DFT results

Hf₄Bi₇Sb (I4̄2m) by HSE06 → ΔE_mix vs. P4/nmm HfSb₂ and P4/nmm HfBi₂ -2.997 meV per atom